Simulation summary

Pt2SSe3 [P2/m, #10], atomically thin sheet, 1 monolayer | rev-vdW-DF2 | calculated min. direct gap: 1.369 eV